Simulation summary

F atom loss from gaseous SnOF2 to form SnOF / ωB97M-V//ωB97X-D3(BJ) (remark: not checked against measurements) / bond dissociation energy at 0 K 3.58 eV
HfZrO4 (space group Pc), Al on Hf's site next to a vacancy of O, polar orthorhombic phase, Hf and Zr in alternate (001) planes, charge 0, spin 1/2, on the O site with 2 Hf and 2 Zr at a mean 2.19 Å, about C1 symmetry, nucleus: Hf with 6 O at 2.03 to 2.21 Å, with the most spin / r²SCAN on HSE06 geometries (remark: hardly checked against measurements for such a metal; the isotropic part lacks core polarization) / isotropic ¹⁷⁷Hf hyperfine coupling a 126 MHz / axial ¹⁷⁷Hf hyperfine coupling b (A∥ = a + 2b) 9.61 MHz
a-InGaZnO4 (cooling rate 3 K/ps), In atom (bonded to 6 O; 2.85 Å from the defect) at interstitial H (charge -1; as a hydroxyl; nearest metals Ga at 2.3 Å, Ga at 2.5 Å, In at 2.7 Å, In at 2.9 Å and Ga at 2.9 Å) / LAK on r²SCAN geometries (remark: such values missed their lab check, which had only other elements; a learned potential made the glass; it may ionize in a larger cell; metals trap two of the electrons, and in HSE06 such forms are almost never as stable as charge +1; includes a lasting rearrangement of the glass; the sign means little, as η is near 1) / quadrupole coupling C_Q of ¹¹⁵In 210 MHz
single Rh adatom at an A-type step on Rh(111) with Ti in every other edge site / transition-state theory on RPBE with PBEsol's prefactor (remark: the same calculation in r2SCAN+rVV10 missed its lab check on barriers; the added element's arrangement is assumed; the prefactor is assumed, and may be tenfold off; only a scale, as the barrier is under 3 kT) / rate per path of descending the step by exchange (250 °C) 1.3e+11 s⁻¹ / rate per path of descending the step by exchange (400 °C) 2.4e+11 s⁻¹
interstitial hydrogen in amorphous indium gallium zinc oxide (In:Ga:Zn = 2:1:3), mean over O sites coordinated by 3 In and 1 Zn / DFT (r2SCAN) (remark: a learned potential made the glass; not checked against measurements) / energy relative to the average O site (charge +1) 0.01 eV
CuH on Cu(111) / RPBE//rev-vdW-DF2 (remark: the same calculation in rev-vdW-DF2 missed its lab check) / formation energy (against Cu(s) and H2(g)) 0.88 eV
electron-induced heterolytic cleavage B2Cl4 → BCl2BCl⁺ + Cl⁻ in the gas phase, parent molecule: diboron tetrachloride / CCSD(T)//ωB97X-D3(BJ) (remark: not checked against measurements) / thermochemical threshold energy at 0 K 8.75 eV
CH3CH2OH* + F* → CH3CH2O* + HF* on Mo(110) (10.7 F/nm² precoverage), surface cell area 1.12 nm² / RPBE//rev-vdW-DF2 (remark: not checked against measurements; the layer rearranges into a higher form than its reference, and a lower one may exist; an adsorbed state may be short-lived; the layer has a lower arrangement that the search missed) / reaction energy (each species adsorbed separately) 0.32 eV
clean (100) surface of silicon with p(2×2) ordering of buckled dimers, Br atom (in Br3Si; bonded to Si; one of 3 alike) of reacted SiBr4 (split into Br3Si (on Si) and Br (on Si)), coverage 0.85 × 10¹⁴ cm⁻² / PBEsol ΔSCF on r²SCAN+rVV10 geometries (remark: its lab check passed, but had no case like this; other products may be lower) / core-level Br 3d5/2 binding energy (from the vacuum level of the adsorbate-free surface, calibrated to one measured line) 74.79 eV
alpha-Si3N4 (space group P31c), interstitial Zn / DD-RSH-CAM (remark: the guest may have taken a host atom's site) / distance from the Zn atom to its nearest neighbour, N (charge -3) 1.93 Å / distance from the Zn atom to its nearest neighbour, N (charge -4) 1.97 Å
freestanding (001)-oriented film of GeO2 in the α-PbO2 structure (Pbcn, 5 cation layers thick), orientation given in the axes of a 4.3 × 5.3 × 4.8 Å cell, both faces clean / r²SCAN+rVV10 (remark: the same calculation in HSE06 missed its lab check; the k-mesh can miss a band edge) / ionisation energy (from the bulk band edge, mean of both faces) 9.05 eV
TiSi(210) surface reaction Ti(CH3)2* → Ti(CH2)(CH3)* + H* (Si-terminated slab, cell edges b < c < a) / RPBE//rev-vdW-DF2 (remark: this method puts whole depositions too far uphill) / reaction energy (each species adsorbed separately) 0.64 eV
transition state in the aqueous cleavage of the Si-O bond of Si(CH3)2F-OSiH3 (a cluster model of a low-k organosilicate) by HF with H3O⁺, 3 further explicit waters, etchant at 1 mol/L, its parts already together, direct path with no adduct; at this point: Si-F forms, Si-O breaks and 3 H transfers / B3LYP-D4/C-PCM / Si-O distance (bond to the leaving group) 1.766 Å / magnitude of the imaginary frequency 210 cm-1 / Si-F distance (forming bond) 2.112 Å / angle between the forming bond and the bond to the leaving group 171 degrees
LiZrSe2 (space group P-3m1), cell and coordinates from the r²SCAN meta-GGA / DFT (r2SCAN) (remark: the lattice has imaginary phonons at 295 K in one or more functionals) / product ρλ of resistivity and mean free path (constant mean free path, along a) 12.6 ×10⁻¹⁶ Ω m² / product ρλ of resistivity and mean free path (constant mean free path, along c) 92.1 ×10⁻¹⁶ Ω m² / product ρλ of resistivity and mean free path (constant mean free path, from the conductivity's mean over directions) 17.7 ×10⁻¹⁶ Ω m²
elementary step Ta(NH)F3* → Ta(NH)F2* + F* on the N-terminated (10-11) surface of ε-phase TaN / rev-vdW-DF2 (remark: this method missed its lab check; an earlier saddle may be higher) / activation barrier from the adsorbed reactant 0.38 eV
2H-WSe2 (space group P63/mmc), Pb on W's site / DD-RSH-CAM / distance from the Pb atom to its nearest neighbour, Se (charge +1) 2.70 Å / displacement of the Pb atom from the lattice site (charge +1) 0.10 Å / distance from the Pb atom to its nearest neighbour, Se (charge 0) 2.70 Å / displacement of the Pb atom from the lattice site (charge 0) 0.08 Å / distance from the Pb atom to its nearest neighbour, Se (charge -1) 2.68 Å / displacement of the Pb atom from the lattice site (charge -1) 0.18 Å